| Crystal | Case | Functional | Remark | Result |
|---|---|---|---|---|
| wurtzite-type ZnO | (0001) growth plane, 0% biaxial strain | r²SCAN+rVV10 | - | unit-cell volume per cation site 23.41 Å³; c/a 1.611; average internal cell parameter u, in units of c 0.3795; σ∥ (mean in-plane stress, tensile positive) 0.0 GPa |
| Ir(cyclo[C(CHCH3)CHCHCHCH]) adsorbed on Ir(111) precovered with 5.8 O per nm² | surface cell area 1.03 nm² | rev-vdW-DF2 | - | net Bader charge of the adsorbate 0.53 e; work function shift upon adsorption -1.75 eV; highest harmonic vibrational frequency of the adsorbate 3157 1/cm |
| Cl-covered Si(001)-2×1, strained by +3.0% in its plane | reaction Ge (second layer) + Si (top layer) → Ge (top layer) + Si (second layer) (direct exchange between the top two layers; the two bonded atoms swap places directly, with no adatom or vacancy to help), 2.51 nm² cell | transition-state theory on rev-vdW-DF2//r²SCAN+rVV10 | not checked against measurements | log10[k(400 °C)/s⁻¹] -10.5; log10[k(600 °C)/s⁻¹] -5.0; log10[k(800 °C)/s⁻¹] -1.5; log10[k(1000 °C)/s⁻¹] 0.8 |
| HfO2 in space group Pca2₁ (No. 29) | (101) growth plane, +2% biaxial strain | r²SCAN+rVV10 | - | unit-cell volume per cation site 33.87 Å³; average anion off-centering along the polar direction, relative to the fluorite sites 0.267 angstrom; σ∥ (mean in-plane stress, tensile positive) 7.4 GPa |
| single Cu adatom on Mo(110) with 0.25 ML Zr substituted into the top layer | - | r²SCAN+rVV10 | the added element's arrangement is assumed | nearest-neighbor Mo distance at the lowest-energy site 2.57 angstrom; height above the topmost atom of the clean surface at the most stable adsorption site 1.57 angstrom; Bader charge at the most stable site -0.39 e; abs(μ_spin) on the adatom (Hirshfeld, lowest site) 0.00 μB |
| a 2-atom Ti cluster on monolayer MoS2 | unreacted with the surface | rev-vdW-DF2 | the same calculation in r2SCAN+rVV10 missed its lab check; rests on an intact structure that is metastable against reacting with the surface | energy of the heaped or upright form less the flat-lying form 1.96 eV |
| P42/nmc tetragonal HfO2, Mg on 3.12% of cation sites, compensating O vacancies on 1.56% of O sites | epitaxially strained to the (111) plane of the polar phase at +2% biaxial strain, in its own lowest-energy orientation, single Hf31MgO63 SQS | HSE06 on r²SCAN+rVV10 geometries | the same calculation in r2SCAN+rVV10 missed its lab check; the tetragonal cell is distorted, and is tetragonal only on average | relative energy with respect to the ferroelectric Pca2_1 film 27.1 meV per formula unit |
| the gas-phase reaction cyclo[CH2CH2CH2CHCH] → CpH + H2 | - | r²SCAN-D4//PBE0-D3(BJ) | not checked against measurements | heat of reaction, ΔH, at 298 K 98.1 kJ/mol |
| ionization equilibrium [Sb(OH)3] + H2O ⇌ H⁺ + [Sb(OH)4]⁻ in water | - | PBE0-D3(BJ)/SMD//B3LYP-D4 with no outer waters and a literature proton hydration energy | the same calculation in ωB97M-V/SMD missed its lab check; the method's mean absolute error on like measurements is 4.1 log units | pK_a at 25 °C 17.9 |
| CuCl(ads) on Cu(111) | - | detailed balance with unit sticking on optB88-vdW//rev-vdW-DF2 | the same calculation in rev-vdW-DF2 missed its lab check on binding energies | log10 of the thermal desorption rate constant k_des in s⁻¹ at 200 °C -9.9; log10 of the thermal desorption rate constant k_des in s⁻¹ at 300 °C -5.4; log10 of the thermal desorption rate constant k_des in s⁻¹ at 400 °C -2.4 |
| insertion MoOCl4(g) + SiH2(g) → MoO(SiH2Cl)Cl3(g) | - | collision theory for hard spheres 5 Å across | not checked against measurements; no saddle was found, and the real rate may be far lower; may be far slower at low pressure | base-10 logarithm of an upper limit to the limiting high-pressure rate constant k∞ in cm³ molecule⁻¹ s⁻¹ at 100 °C -9.4; base-10 logarithm of an upper limit to the limiting high-pressure rate constant k∞ in cm³ molecule⁻¹ s⁻¹ at 200 °C -9.3; base-10 logarithm of an upper limit to the limiting high-pressure rate constant k∞ in cm³ molecule⁻¹ s⁻¹ at 300 °C -9.3; base-10 logarithm of an upper limit to the limiting high-pressure rate constant k∞ in cm³ molecule⁻¹ s⁻¹ at 400 °C -9.2 |
| polar orthorhombic (Pca21) HfO2 with Sr on 3.12% of the cation sites and compensating vacancies on 1.56% of the O sites | epitaxially strained to the (111) plane of the polar phase at 0% biaxial strain, in its own lowest-energy orientation, single Hf31SrO63 SQS | r2SCAN | not checked against measurements | smallest pseudocubic lattice constant 5.036 angstrom; intermediate pseudocubic lattice parameter 5.082 angstrom; pseudocubic long-axis length 5.259 angstrom |